DFT results

Cu2NiO3 (P42/mmc); PBE (remark: doubtful); ΔHf: -0.63 eV per atom